First-principles data

| formula | space group | case | method | remark | result |
|---|---|---|---|---|---|
| orthorhombic Al2Ga2AsSb3 | Pmm2 | - | TPSS | - | E_form -0.18 eV per atom |
| In6PSb5 | C222 | - | DFT-PBEsol | - | lowest zone-center optical phonon frequency (negative if imaginary) 36.59 cm^-1 |
| rhombohedral Ca4N2BrI | R-3m | - | PET-MAD-S 1.6 (machine-learned potential) | - | bulk modulus 55 GPa |
| rhombohedral BaNiCu2 | R-3m | - | WC | - | D(E) averaged from about 0.2 eV below to about 0.2 eV above EF 0.558 states/eV per atom; ⟨vF⟩ 4.518 10⁵ m/s |
| tetragonal B2CO | I-42d | pressure: 10 GPa | DD-RSH-CAM | - | calculated minimum direct band gap 5.868 eV |
| rhombohedral Ge5SSe3Te | R3m | pressure: 6 GPa | HSEsol+SOC | - | calculated E_gap 0.19 eV |
| trigonal KGeO6I | P312 | - | PBEsol+D3(BJ) | - | mean atomic volume 14.3 Å³ per atom |
| tetragonal Ca2GeTe2F2 | P-4m2 | - | SCAN+rVV10 | - | E_form -2.25 eV per atom |
| tetragonal Ti3Mn2Fe | P4/mmm | biaxial ε∥ = -3%, (001) plane | DFT-PBEsol | without LO-TO splitting | highest-frequency Γ mode without LO–TO splitting 348 cm^-1 |
| tetragonal LaPO4 | I4_1/a | - | r2SCAN+D3(BJ)-ATM | - | hole conductivity effective mass (directional harmonic mean) 2.583 m₀ |
| Ga2Sb | P63/mmc | - | MVS | doubtful | D(E) averaged from about 0.2 eV below to about 0.2 eV above EF 0.333 states/eV per atom |
| trigonal MgCdZnO3 | P3m1 | +0.75% [1-100] uniaxial strain | DFT-HSE06 | - | calculated minimum direct band gap 1.994 eV |
| rhombohedral SrBi2S4 | R-3m | - | rVV10 | - | electron effective mass 0.26 m₀ |
| BaAu2GaGe | I-4m2 | - | r2SCAN+SOC | - | D(E) averaged from about 0.2 eV below to about 0.2 eV above EF 0.429 states/eV per atom |
| Pb2SnSe2Te | P-3m1 | +4.5% biaxial strain in the (10-10) plane, other dimensions held | DFT-PBEsol | without LO-TO splitting | highest-frequency Γ mode without LO–TO splitting 127 cm^-1 |
| tetragonal SrCaW2O8 | I-4 | - | DFT-HSE06 | - | calculated E_gap 5.86 eV |
| orthorhombic CsRbGeBrCl3 | Imm2 | - | DFT-PBEsol | - | hole conductivity effective mass (directional harmonic mean) 0.153 m₀; highest Gamma-point phonon wavenumber of the calculated cell 200.5 cm^-1 |
| tetragonal Mo3Cu2 | I4/mmm | - | DFT-HSE06 | without LO-TO splitting | highest-frequency Γ mode without LO–TO splitting 261 cm^-1 |
| tetragonal MoAlSb | I4mm | - | PET-OMAD-S (machine-learned potential) | - | lowest zone-center optical phonon frequency (negative if imaginary) 182.7 cm^-1 |
| tetragonal Ti2NbWN2 | P4mm | - | PET-MAD-S 1.6 (machine-learned potential) | - | bulk modulus 197 GPa |
| monoclinic RuSbAs | P2_1/c | - | PET-OMAD-S (machine-learned potential) | - | mean atomic volume 19.4 Å³ per atom |
| orthorhombic KBa2BiO5 | Immm | - | DFT (LDA) | - | E_form -2.16 eV per atom |
| monoclinic Cs2CaCd2Se4 | C2/m | biaxial ε∥ = -1%, (010) plane | DFT (LDA) | - | calculated E_gap 1.28 eV |
| tetragonal MgY2SiO6 | I4/m | constrained to the MgLa2SiO6 lattice | DFT-r2SCAN | - | static relative permittivity 55.6 |